HSE06 gives TiTaNb in P3m1 a density of states within about 0.2 eV of the Fermi level of 1.125 states/eV per atom and a mean Fermi velocity of 3.403 10⁵ m/s.
r2SCAN gives intermetallic SrNb2Pt2 in I4/mmm, No. 139 a density of states within about 0.2 eV of the Fermi level of 1.023 states/eV per atom.
LDA+SOC predicts that intermetallic NbW4Mo in P3m1, No. 156 (remark: doubtful) has a density of states within about 0.2 eV of the Fermi level of 0.416 states/eV per atom.
AM05 gives ordered MnIn0.5Ga0.5 in P4/mmm, No. 123 a density of states within about 0.2 eV of the Fermi level of 0.476 states/eV per atom, a mean Fermi velocity of 3.924 10⁵ m/s, a spin polarisation near the Fermi level of -25.78 % and a largest spin moment on one atom of 2.496 μB.